DFT results

The (11-20) surface of LaAu4AgGa2 (R-3m) (4.4 Å film) was studied in GGA-PBEsol, where its calculated band gap E_g equals 0.00 eV.